Calculated properties

P substituting for Cu at the Σ5 (310)[001] symmetric tilt grain boundary in θ-CuAl2, one solute atom per 0.91 nm²; RPBE (remark: not checked against measurements; the solute relaxes over 1 Å off that site); solute segregation energy to the energetically preferred site from a substitutional site in bulk CuAl2 (negative if bound) -0.41 eV